Computed values

LiNbO3-type TiMnO3
functional: r²SCAN+U, at 0 K, by one route
spontaneous polarization Ps: 90.7 μC/cm²

MgSi4C4 (R-3m, no. 166)
functional: HSE
volume: 10.8 Å³/atom

NaCd2InS4 (I-42m)
functional: r²SCAN
electron DOS mass: 0.22 mₑ
hole density-of-states effective mass: 1.05 mₑ
smallest splitting between the lowest and next conduction bands near the conduction band minimum: 1.96 eV
electron effective mass in the lightest direction: 0.22 mₑ
heaviest principal electron mass: 0.23 mₑ
splitting between the spin-up and spin-down conduction band minima: 0.00 eV

Cs2RbTa3O12B2 (Amm2, no. 38)
functional: HSE
theoretical minimum direct band gap: 4.43 eV
theoretical band gap with SOC: 4.16 eV

Y2O2Se (P-3m1, no. 164)
functional: r²SCAN+rVV10
formation enthalpy: -3.47 eV per atom

C15 Mo2Hf, (211) facet
functional: r²SCAN
E_vac − EF: 3.89 eV

ScZr2N2 (Immm)
functional: r²SCAN
r2SCAN resistivity of a square wire of width 8 nm at 300 K, including any spin-orbit correction: 38.9 micro-ohm cm
Drude momentum relaxation time of electrons at 300 K in r2SCAN, with any spin-orbit coupling correction included: 6.6 fs
ρph(77 K) from Ziman's resistivity formula: 3.40 micro-ohm cm
unscreened plasma frequency (r2SCAN, spin-orbit corrected where applicable): 4.33 eV
temperature coefficient of the phonon-limited resistivity at 300 K (r2SCAN, with any spin-orbit correction): 0.428 % per K
resistivity anisotropy ρ_max/ρ_min (r2SCAN, with any spin-orbit correction): 1.63

Bi2Sr3O (Pbam, no. 55)
functional: r²SCAN+rVV10
formation enthalpy: -1.63 eV per atom

Mn6Ag2TlCsTe8 (Pmc21, no. 26)
functional: HSE
theoretical minimum direct band gap: 2.08 eV
theoretical band gap with SOC: 1.86 eV

Pd3Pb2S2 (Pmmn)
functional: r²SCAN
B0: 66 GPa

Pt2K2Ge (Immm, no. 71), elements: metals
functional: r²SCAN
ΔE for the lowest-energy site swap of two unlike atoms: 0.92 eV

tetragonal InAgS2, temperature: 300
functional: r²SCAN+rVV10
maximum directional lattice thermal conductivity at 300 K from the Boltzmann transport equation with r2SCAN: 0.71 W/(m·K)
average LTC at 300 K excluding isotope scattering, from r2SCAN Boltzmann transport calculations: 0.70 W/(m·K)
4ph scattering rate Γ_4ph normalised by the total rate for heat-carrying modes at 300 K (BTE with r2SCAN force constants): 40.3 %
thermal-conductivity-weighted median phonon mean free path at 300 K from r2SCAN BTE calculations: 5.3 nm
lattice thermal conductivity along the a axis at 300 K from the Boltzmann transport equation with r2SCAN: 0.70 W/(m·K)
κL along b at 300 K (r2SCAN, phonon BTE): 0.70 W/(m·K)